LDA predicts that CuSnS<sub>3</sub> (R-3) (under uniaxial strain of -2.25% in the [0001] direction) (remark: doubtful: it relaxed to a cell whose proportions differ from the given one's by over 8%) has a volume of 18.9 Å³/atom.

SevenNet-l3i5 (machine-learned potential) gives BaCoNiP2 (I-4m2) a volume of 18.3 Å³/atom.

HSE gives La<sub>2</sub>GeMoO<sub>8</sub> (I-4) a volume of 13.6 Å³/atom.

r²SCAN gives KAlGe (P-6m2) a volume of 28.9 Å³/atom.